When ZrTiGe2 (Pmma) is calculated with DFT-PBE, the enthalpy of formation is -0.52 eV per atom.
When Sb₂GeO₅ (Imm2, no. 44) is calculated with MACE-MPA-0 (machine-learned potential) (remark: doubtful: it includes the strain energy of another functional's geometry), the enthalpy of formation is -1.07 eV per atom.
We ran RPBE on barium calcium silver silicide (BaCaAg₂Si₂) (Pmm2, no. 25) (remark: doubtful: it relaxed to a cell whose proportions differ from the given one's by over 8%) and found that its enthalpy of formation is -0.30 eV per atom.
When copper indium oxide (CuInO₂) (P3m1, no. 156) is calculated with DFT (LDA), the enthalpy of formation is -1.10 eV per atom.